First-principles data

PBE0-D3(BJ) predicts that gaseous [WEt5]2 (remark: a ground state's spin is unsure) has a molecular dipole moment of 0.19 D, an orbital energy of the HOMO of -4.95 eV, a theoretical ΔE_HOMO-LUMO of 3.69 eV, an E_ZPE of 1706.2 kJ/mol, an absolute entropy at 298 K (standard state) of 910 J/(mol K) and a harmonic wavenumber of the strongest infrared band of 3028 cm⁻¹.
DFT-LDA predicts that polar o-Hf0.5Zr0.5O2 with 3.12% of the cations replaced by Sr and 1.56% of the O sites left vacant as compensation ((001) film, εxx = εyy = -3%, single SQS cell (Zr16Hf15SrO63)) (remark: not checked against measurements) has a mean static dielectric constant at fixed strain of 21.6, an out-of-plane static dielectric constant at fixed strain of 24.4, a mean electronic dielectric constant of 5.30, a clamped static relative permittivity along a (long axis) of 18.5, a static dielectric tensor component ε22 at constant strain of 21.9 and a static dielectric constant parallel to the polarization axis c at constant strain of 24.4.
GGA-PBEsol predicts that interstitial hydrogen (H_i) diffusion in fcc metallic silver (path: the lowest for long-range travel) (remark: a rival form or path lies close; this method missed its lab check) has a lowest eigenvalue of the saddle-point elastic dipole tensor relative to the orientation-averaged ground state (positive for lattice expansion) of 0.2 eV, a ΔP2 (ΔP1 ≤ ΔP2 ≤ ΔP3), principal values of the saddle-point elastic dipole minus the orientation-averaged ground-state dipole, positive = expansive of 2.0 eV and a largest principal value of the saddle-point elastic dipole tensor relative to the orientationally averaged ground-state dipole tensor (positive for lattice expansion) of 2.0 eV.
r²SCAN+rVV10 predicts that CF3COOH adsorbed on amorphous HfO2 with 6.7×10¹⁴ OH/cm² (cell footprint 1.19 nm²) (remark: one patch of a glass that a learned potential made) has a minimum interatomic distance between O of the adsorbed molecule and Hf of the substrate surface of 2.60 Å, a minimum interatomic distance between H of the adsorbed molecule and O of the substrate surface of 1.41 Å, a maximum O-H bond elongation upon adsorption of 11 % and a Q_Bader(adsorbate) of -0.10 e.
PBEsol on rescaled r²SCAN geometries predicts that a free-standing [100] nanowire (d = 0.95 nm) of titanium disilicide (TiSi2) (Fddd) (axes chosen so that a < b < c, 24-atom Ti8Si16 repeat unit, axial transport at 300 K) (remark: not checked against measurements; partly reconstructed from the ideal cut; functionals differ widely on its moments; its moments gain little, and may vanish with more k-points) has a ballistic conductance of 3.08 G₀, a ballistic conductance per unit cross-sectional area of 0.343 ×10¹⁵ S/m², a ratio of ballistic conductance per cross-sectional area to that of the bulk of 0.510 and a CRTA conductivity divided by the bulk value at identical τ of 0.142.
r²SCAN predicts that an extra Ga atom in amorphous fluorosilicate glass (SiOF) with 7% F (defect charge 0, energetically preferred site of each cell, arithmetic mean over cells) (remark: the glass is a bond-switching model) has a net Bader charge of Ga of 0.14 e and a net spin moment of 1 μB.
HSE predicts that H interstitial near the amorphous HfO2/amorphous InGaZn4O7 interface (within amorphous HfO2, 4.7 Å off interface 1, attached to 1 O in charge state q = +1, to 3 Hf in charge state q = -1) (remark: one site in one model; this method missed its lab check) has an isotropic 1H hyperfine splitting constant of the atom bearing the most spin density, in the 0 charge state of 828.3 MHz.
HSE predicts that interstitial chlorine (Cl_i) diffusion in c-boron nitride (path: the lowest for long-range travel, charge +1) (remark: not checked against measurements) has a migration energy barrier of 2.88 eV, a migration volume (positive if pressure raises the barrier) of -1.4 Å3, a biaxial strain sensitivity of the activation energy for migration, (001) plane, tension positive, signed minimum over orientations of -53 meV/%, a maximum ∂Em/∂ε_biax over orientations, (001) plane, tensile strain positive of 123 meV/%, a lower limit over orientations of the slope of hopping barrier versus tensile strain, uniaxial loading along [110] of -122 meV/% and a maximum strain derivative of the migration barrier over orientations, uniaxial stress along [110] (tensile strain positive) of 206 meV/%.
ωB97M-V//r²SCAN+rVV10 predicts that NO on fluorinated monoclinic ZrO2(-111) with 18.0 F/nm² (molecular adsorption, coverage 0.75 nm⁻²) (remark: not checked against measurements; the surface is metastable, as it has a lower form) has an E_ads (negative for stable adsorption) of -0.39 eV.
B3LYP-D4/C-PCM with no outer waters predicts that aqueous [SnCl4]²⁻ (distorted seesaw, singlet) has a highest harmonic frequency of 230 cm⁻¹.
transition-state theory on r²SCAN+rVV10 (no better than guessing on published processes) predicts that the initial uptake of tricarbonyl(trimethylenemethane)ruthenium after the inhibitor aniline (100 Pa; a full layer wherever it stays) on unterminated Ru(0001) vs. β-Si3N4(0001) functionalized with OH at 6.0/nm² and NH at 6.0/nm² (at 10 Pa precursor) (remark: this method missed its lab check on sticking probabilities; first steps on ideal surfaces, not a film's selectivity; the limits are for a further step that takes 1 s or no time; the slab has a lower form; this approach missed its lab check on selectivity; uptake on Ru(0001) may be too high; uptake on hydroxylated Si3N4 may be too low) has a lower bound on log₁₀(r_Ru(0001)/r_Si3N4) for hydroxylated Si3N4 at 350 °C of 11.5 and an upper bound on log₁₀(r_Ru(0001)/r_Si3N4) for hydroxylated Si3N4 at 350 °C of 13.9.
r²SCAN+rVV10 gives the reaction O-H* + ZrCp(NMe2)3 → O-Zr(C5H5)(NMe2)2* + HNMe2 (first ligand exchange) on α-Al2O3(0001), hydroxylated, 15.3 bridging OH groups/nm² (cell cross-section 1.37 nm² parallel to the surface) (remark: this method missed its lab check on barriers) an Ea (relative to the adsorbed state) of 1.11 eV, a transition-state energy relative to the separated reactants of 0.07 eV and a reverse barrier height with respect to the products in their adsorbed state of 0.39 eV.